{"compound": "KNa₃Pa₂Se₆", "space_group": "#12", "method": "r2SCAN+rVV10", "⟨q_Bader⟩(K) [e]": 0.77, "⟨q_Bader⟩(Na) [e]": 0.86, "⟨q_Bader⟩(Pa) [e]": 2.10, "⟨q_Bader⟩(Se) [e]": -1.26}
{"compound": "KCdCo₂Cl₈", "space_group": "#2", "method": "r2SCAN+U+rVV10 shifted to the HSE06 gap", "refractive index n (λ → ∞)": 3.24, "ε_inf": 10.5, "index of refraction at 589 nm": 1.64, "long-wavelength birefringence": 2.483, "birefringence at a wavelength of 589 nm": 0.258, "threshold energy for direct absorption of 1 per micrometer [eV]": 0.42}
{"compound": "SrLuCuSe₂S", "space_group": "#63", "method": "r2SCAN meta-GGA", "Eg (r2SCAN, no SOC) [eV]": 1.36}
{"compound": "Zn5Ga2Al2", "space_group": "Imma", "method": "r2SCAN meta-GGA", "volume [Å³ per atom]": 16}
{"compound": "Ga₂SbP", "space_group": "#115", "method": "r2SCAN+rVV10", "⟨q_Bader⟩(Ga) [e]": 0.64, "⟨q_Bader⟩(Sb) [e]": -0.41, "⟨q_Bader⟩(P) [e]": -0.86}
{"compound": "C19H15N3O3", "space_group": "P-1", "method": "r2SCAN+rVV10 shifted to the HSE06 gap", "refractive index n (λ → ∞)": 1.83, "ε_inf": 3.34, "index of refraction at 589 nm": 1.90, "long-wavelength birefringence": 0.295, "birefringence at a wavelength of 589 nm": 0.347, "Abbe's number": 14}
{"compound": "CuAg9", "space_group": "Pmmm", "method": "r2SCAN meta-GGA", "unscreened plasma frequency [eV]": 8.67, "√⟨v_F²⟩ [×10⁵ m/s]": 13.6, "figure of merit ρ0λ [×10⁻¹⁶ Ω m²]": 9.20, "min. plasma freq. [eV]": 8.41, "ωp,max [eV]": 8.87, "resistivity–mean free path product along the best axis [×10⁻¹⁶ Ω m²]": 8.89}
{"compound": "ThIn3", "space_group": "Pm-3m", "method": "r2SCAN meta-GGA", "unscreened plasma frequency [eV]": 6.47, "√⟨v_F²⟩ [×10⁵ m/s]": 9.37, "figure of merit ρ0λ [×10⁻¹⁶ Ω m²]": 11.4}